According to r2SCAN, P substituting for B at the core of the P-core 30° Shockley partial of BP (No. 216) (Burgers vector 1/6⟨112⟩, line along ⟨110⟩, glide plane (111), core structure: glide set, with its core atoms paired along the line, one defect per 12.8 Å of line) has a distance from P to its nearest atom (at the core, charge 0) of 2.15 Å, a Löwdin charge of P (at the core, charge 0) of 0.16 e, a distance of its best site from the core's centre (charge 0) of 2.4 Å and an excess Voronoi volume of its best site in the clean core (charge 0) of 7.0 %.